LAK with a full core hole on r2SCAN geometries gives the mean spectrum of 8 random O atoms in InGaZnO4 (amorphous) (no defects, quench #6, broadening = 1 eV, energy calibrated to expt. ZnO peak) (remark: such values missed their lab check; a learned potential made the glass) an onset of the O K-edge absorption (where the cross-section reaches 0.25 Mb) of 532.11 eV, a centroid of the O K-edge absorption (over 528 to 548 eV) of 538.54 eV and a peak energy of the O K-edge absorption (the only peak) of 535.0 eV. r2SCAN with half a core hole gives an O atom (neighbours Zn at 1.94 Å (which has 4 O), Ga at 2.06 Å (5 O), Zn at 2.12 Å (5 O), In at 2.30 Å (5 O); 3.25 Å from the defect) at an O vacancy (charge 0; the missing O was bonded to 3 In and 1 Zn; nearest metals In at 1.8 Å, Zn at 1.8 Å, In at 2.5 Å, In at 3.1 Å and Zn at 3.6 Å) in amorphous In-Ga-Zn oxide (In:Ga:Zn = 4:2:3) (1 eV broadening, energy scale calibrated to ZnO's measured peak) (remark: such values missed their lab check; a learned potential made the glass) an onset of the O K-edge absorption (where the cross-section reaches 0.25 Mb) of 531.13 eV, a centroid of the O K-edge absorption (over 528 to 548 eV) of 538.49 eV, a peak energy of the O K-edge absorption (1st of 2 peaks) of 534.4 eV and a peak energy of the O K-edge absorption (2nd of 2 peaks) of 541.9 eV. r2SCAN with half a core hole gives an O atom (of a hydroxyl; neighbours Ga at 1.89 Å (which has 4 O), Zn at 2.00 Å (4 O); H at 0.969 Å; 0.97 Å from the defect) at interstitial H (charge +1; as a hydroxyl; nearest metals Ga at 2.4 Å, Zn at 2.4 Å, Ga at 2.6 Å, In at 2.9 Å and Ga at 3.1 Å) in amorphous In-Ga-Zn-O (In:Ga:Zn = 1:3:6) (broadening of 1 eV, energy axis shifted so the ZnO peak matches experiment) (remark: such values missed their lab check; a learned potential made the glass) an onset of the O K-edge absorption (where the cross-section reaches 0.25 Mb) of 534.30 eV, a centroid of the O K-edge absorption (over 528 to 548 eV) of 540.27 eV, a peak energy of the O K-edge absorption (1st of 2 peaks) of 537.7 eV and a peak energy of the O K-edge absorption (2nd of 2 peaks) of 539.7 eV. r2SCAN with a full core hole predicts that an O atom (neighbours In at 2.05 Å (which has 5 O), In at 2.15 Å (5 O), In at 2.31 Å (6 O), In at 2.54 Å (6 O); 2.59 Å from the defect) at an O vacancy (charge +2; the missing O was bonded to 3 In and 1 Zn; nearest metals In at 2.4 Å, In at 2.5 Å, Zn at 2.7 Å, In at 2.9 Å and Zn at 3.1 Å) in amorphous In-Ga-Zn-O (In:Ga:Zn = 5:1:6) (broadening of 1 eV, energy axis shifted so the ZnO peak matches experiment) (remark: such values missed their lab check; a learned potential made the glass) has an onset of the O K-edge absorption (where the cross-section reaches 0.25 Mb) of 530.47 eV, a centroid of the O K-edge absorption (over 528 to 548 eV) of 537.74 eV, a peak energy of the O K-edge absorption (1st of 2 peaks) of 533.2 eV and a peak energy of the O K-edge absorption (2nd of 2 peaks) of 537.8 eV.